Simulation summary

| formula | case | theory | remark | E_seg vs. substitutional solute in bulk Al (E_seg < 0: segregation favored) [eV] |
|---|---|---|---|---|
| Cu solute atom at the [1-10]-axis Σ11 symmetric tilt CSL boundary on the (113) plane of fcc Al | substituting for Al 2.5 Å from the boundary plane, one solute atom per 0.93 nm² | r²SCAN | this method missed its lab check | 0.05 |